We ran TM on Ag substituting for Zn in Mg2Cd2ZnS5 (space group Cm) (1 in 5) and found that its cell spin magnetic moment is 0.999 μ_B and its largest atomic spin magnetic moment is 0.216 μ_B.

We ran PBEsol+SOC on trirutile ZnTa$_{2}$O$_{6}$ and found that its theoretical widest gap in the density of states around E$_{F}$ is 2.843 eV and its theoretical energy gap between occupied and unoccupied states is 2.843 eV. As measured, ZnTa2O6 (Pbcn) has a band gap of 4.36 eV.

We ran r2SCAN+SOC on a neutral Cu-on-Ag antisite in Sc4Pt2AgCu (space group R-3m) (32-atom cell, from the pure elements) (remark: doubtful: it includes the strain energy of another functional's geometry) and found that its formation energy is -0.1 eV.

We ran hybrid DFT (HSE06) on a (10$\bar{1}$0)-oriented slab of La$_{2}$Ir (about 11 Å thick) and found that its theoretical band gap is 0.0 eV.

When silicon-site aluminum (next to 1 Ir, 7 Nb and 1 Si) in Nb$_{2}$IrSi$_{2}$ (space group C2/m, No. 12) (1 in 12) is calculated with hybrid DFT (HSE06), the density of states within about 0.4 eV of the Fermi energy is 0.345 states/eV per atom.

When a substitutional calcium atom in bcc Au (1 in 32) is calculated with r2SCAN+SOC, the energy of substitution is -2.0 eV.

We ran HSE03 on V$_{2}$MoAu(100) (space group P4/nmm, No. 129) (9.2 Å film) and found that its work function is 3.9 eV.

We ran DFT (r2SCAN) on tin-site aluminum in In$_{4}$Sn (space group C2/m, No. 12) (1 in 6) and found that its energy of substitution is 0.1 eV.

When MnFe$_{4}$PtNi$_{4}$(110) (space group P4mm, No. 99) (3.6 Å film) is calculated with SevenNet-l3i5 (machine-learned potential), the surface energy γ is 1.5 J/m².

When Ta$_{2}$VO$_{6}$(11$\bar{2}$0) (space group P$\bar{3}$1m, No. 162) (10.3 Å film) is calculated with LDA+U, the ionization potential (IP) is 5.0 eV.

We ran r2SCAN+rVV10 on Pt substituting for Rh in NbRhNi8Al2 (space group P4/mmm) (1 in 4) and found that its density of states within about 0.4 eV of the Fermi energy is 0.795 states/eV per atom.

We ran HISS+SOC on a (110)-oriented slab of Cs$_{2}$RbScF$_{6}$ (about 13 Å thick (on the ordered crystal's own axes), with Cl for the outermost F) and found that its theoretical minimum direct band gap is 5.231 eV.

When selenium-site arsenic in ordered Mg$_{0.5}$Cd$_{0.5}$Se (space group P$\bar{4}$m2, No. 115) (1 in 16) is calculated with r2SCAN+rVV10 (remark: doubtful: it includes the strain energy of another functional's geometry), the energy of substitution is 2.7 eV.

We ran HSE12s on the (001) surface of Sc2ZnN (space group Cmcm) (13.3 Å film) and found that its density of states within about 0.2 eV of the Fermi energy is 0.527 states/eV per atom.

We ran HSE12 on MnCoGa (space group I4mm, No. 107) and found that its density of states within about 0.2 eV of the Fermi energy is 0.175 states/eV per atom, its spin polarization ratio near the Fermi energy is 21.47 % and its largest atomic spin magnetic moment is 3.853 μ_B.

We ran DFT (r2SCAN) on infinite-layer BaCuO$_{2}$ and found that its mean atomic volume is 15 Å³/atom.

We ran HISS on ScZrRuIn(110) (space group P4mm, No. 99) (4.5 Å film) and found that its theoretical band gap is 0.0 eV.

When the (010) surface of Y2Cu2O5 (space group C2/m) (5.8 Å film) is calculated with hybrid DFT (HSE06), the theoretical band gap is 0.5 eV.

When In substituting for Ag (6-fold site) in BaAg2Bi2 (space group P-1) (1 in 12) is calculated with DFT (r2SCAN), the energy of substitution is -0.2 eV.

When AgBS$_{2}$(001) (space group C2/c, No. 15) (6.9 Å film) is calculated with HSEsol, the theoretical band gap is 3.1 eV.

We ran DFT (PBEsol) on Ca$_{4}$Mg(110) (space group I4/m, No. 87) (13.6 Å film) and found that its work function is 2.9 eV.

When YFeSi(100) (space group P4/nmm, No. 129) (10.0 Å film) is calculated with DFT (PBEsol), the work function is 3.6 eV.

When WCo$_{2}$Pt(100) (space group I$\bar{4}$m2, No. 119) (7.3 Å film) is calculated with r2SCAN+rVV10, the density of states within about 0.2 eV of the Fermi energy is 0.737 states/eV per atom, the spin polarization ratio near the Fermi energy is -12.80 % and the largest atomic spin magnetic moment is 1.917 μ_B.

When germanium-site iron (site 3 of 3) in CaGeO$_{3}$ wollastonite (space group P$\bar{1}$, No. 2) (1 in 6) is calculated with AM05, the cell spin magnetic moment is 4 μ_B and the largest atomic spin magnetic moment is 3.024 μ_B.

When PtNi$_{2}$(010) (space group Cmcm, No. 63) (11.0 Å film) is calculated with DFT (r2SCAN), the net magnetic moment μ is 0.7 Bohr magnetons per atom.

We ran OFR2 on hP16-WB$_{3}$ and found that its density of states within about 0.4 eV of the Fermi energy is 0.090 states/eV per atom.

When tantalum-site strontium (site 1 of 2) in TaSe$_{3}$ (space group P2$_{1}$/m, No. 11) (1 in 12) is calculated with r2SCAN+SOC (remark: doubtful: it includes the strain energy of another functional's geometry), the energy of substitution is 0.3 eV.

When Sr$_{3}$AsBi(100) (space group Pmmn, No. 59) (9.6 Å film) is calculated with r2SCAN+SOC, the ionization potential (IP) is 3.8 eV.

When TiTaW4 (space group Cmmm) is calculated with PET-OMAD-S (machine-learned potential), the bulk modulus B$_{0}$ is 231 GPa.

When YZrGe(100) (space group P4/nmm, No. 129) (8.3 Å film) is calculated with vdW-DF-cx, the work function is 2.7 eV.

We ran BEEF-vdW on iridium-site silver (4-fold site) in La$_{2}$Ir$_{3}$CuP$_{4}$ (space group C222, No. 21) (1 in 9) and found that its density of states within about 0.4 eV of the Fermi energy is 0.366 states/eV per atom.

We ran LAK on BaSrPbV2O8 (space group R3m) (remark: doubtful: it includes the strain energy of another functional's geometry) and found that its E$_{mix}$ (ref. Ba$_{2}$SrV$_{2}$O$_{8}$ and SrPb$_{2}$V$_{2}$O$_{8}$, both R$\bar{3}$m) is -1.301 meV/atom.